Calculated properties

(100) tetragonal Al$_5$CuNi$_2$Ti$_2$ surface (P4/mbm), thickness t = 13.0 Å / GGA-PBEsol / surface energy 2.1 J/m²
Ba3Ta2TiO9 (P-3m1), neutral Ti-on-Ta antisite, 45-atom cell, from the pure elements / r²SCAN / defect formation energy -1.5 eV